Simulation summary

Crystal  Case  Theory  Remark  Base-10 logarithm of the reaction probability per incident gas molecule at 300 °C, if not blocked by the layer
dissociation of adsorbed H2O2 into adsorbed OOH and H on CH2CHCH2-precovered Ir(111) (2.9 CH2CHCH2 per nm²)  in-plane cell area 1.03 nm²  harmonic transition-state theory on RPBE//rev-vdW-DF2  any barrier to entering the layer is left out  -11.9
SiH4* → SiH3* + H* on the Si-terminated tetragonal MoSi2(112) surface with 9.7 CO/nm² preadsorbed  in-plane cell area 1.24 nm²  harmonic transition-state theory on optB88-vdW//rev-vdW-DF2  the same calculation in rev-vdW-DF2 missed its lab check on clean surfaces' barriers; the layer has a lower arrangement that the search missed; the surface itself rearranges; may include a further rebuilding of the surface  -27.1
reaction H2O* → OH* + H* on Ru(10-15) precovered with 1.2 DMPD per nm²  1.69 nm² cell, dmpd: 2,4-dimethylpentadienyl  harmonic transition-state theory on optB88-vdW//rev-vdW-DF2  the same calculation in rev-vdW-DF2 missed its lab check on clean surfaces' barriers; any barrier to entering the layer is left out  -0.3
WOCl4* → WCl4* + O* on the Si-terminated tetragonal WSi2(112) surface with 4.8 CH3/nm² preadsorbed  in-plane cell area 1.24 nm²  harmonic transition-state theory on r2SCAN+rVV10//rev-vdW-DF2  the same calculation in rev-vdW-DF2 missed its lab check on clean surfaces' barriers; may be too fast, as any rise to the separated fragments isn't counted  -6.7
reaction chd* → cyclo[CH2CHCHCHCHCH]* + H* on Rh(111) precovered with 2.5 Me-amd per nm²  1.57 nm² cell, Me-amd: N,N'-dimethylacetamidinate, chd: 1,3-cyclohexadiene  harmonic transition-state theory on rev-vdW-DF2  this method missed its lab check on clean surfaces' barriers; any barrier to entering the layer is left out; may be too fast, as any rise to the separated fragments isn't counted  0.0
surface reaction SiH3CH3_ad → SiH2CH3_ad + H_ad on Si-terminated TaSi2(10-12) in the presence of 9.2 coadsorbed Cl per nm²  in-plane cell area 1.53 nm²  harmonic transition-state theory on optB88-vdW//rev-vdW-DF2  the same calculation in rev-vdW-DF2 missed its lab check on clean surfaces' barriers; the layer has a lower arrangement that the search missed; the surface itself rearranges; the layer rearranges into a higher form than its reference, and a lower one may exist; may include a further rebuilding of the surface; the layer is metastable  -11.2
reaction Si2Cl6* → 2 SiCl3* on Co/Si-terminated CoSi(100) precovered with 2.6 CH2CHCH2 per nm²  in-plane cell area 1.17 nm²  harmonic transition-state theory on rev-vdW-DF2  this method missed its lab check on clean surfaces' barriers; may be too fast, as any rise to the separated fragments isn't counted  -4.8
the reaction SiHCl3* → SiHCl2* + Cl* on Si-terminated C54-TiSi2(111) precovered with 3.7 N(CH3)2 per nm²  1.36 nm² cell  harmonic transition-state theory on RPBE//rev-vdW-DF2  the barrier may be too high, as the path starts above the reactants' lowest state; the surface itself rearranges; only an estimate, as no saddle converged  -28.3